Al2B2N3P (space group Cm), (010) surface, 5.4 Å film
functional: PBEsol
electron affinity (EA): 3.09 eV

ZrSSe (space group P-3m1), two-dimensional structure, layer number N = 1
functional: rev-vdW-DF2
electron affinity (EA): 5.31 eV

HfPtS2Se2 (space group Pm), two-dimensional structure, layer number N = 1
functional: rev-vdW-DF2
remark: doubtful
electron affinity (EA): 5.36 eV

titanium dioxide (space group Pnma), (010) slab, 3.8 Å thick film
functional: PBE+U
electron affinity (EA): 3.83 eV
experimental value: TiO2 (phase not stated): electron affinity 4.1 eV